MACE-MPA-0 (machine-learned potential) gives Pd3Co3Ni in No. 107 an E_form of 0.01 eV/atom.
r2SCAN+rVV10 predicts that Pt7Ge2Si2 in P3m1 (remark: doubtful: it includes the strain energy of another functional's geometry) has an E_form of -0.36 eV/atom.
PBEsol predicts that SrPbGe2O6 in No. 225 has an E_form of -1.88 eV/atom.
HSE06 predicts that Cu2ZnGeS4 in No. 39 has an E_form of -0.57 eV/atom.
TM predicts that Ti2Mn2VNiAl2 in No. 115 (remark: doubtful: it includes the strain energy of another functional's geometry) has an E_form of -0.26 eV/atom.
AM05 predicts that Sn3Cd3STe5 in No. 8 (remark: doubtful: it includes the strain energy of another functional's geometry) has an E_form of -0.28 eV/atom.
PBEsol gives AlZr4In5 in No. 123 an E_form of -0.26 eV/atom.
GAM predicts that CaPdGa in No. 14 (remark: doubtful: it includes the strain energy of another functional's geometry) has an E_form of -0.47 eV/atom.